DFT results

## Sc4Zr2Al2SiC in I4/mmm, #139
LAK results
remark: doubtful: it includes the strain energy of another functional's geometry
energy of mixing from Sc2ZrAlC and Sc2ZrAlSi in the P4/mmm structure: -2.246 meV/atom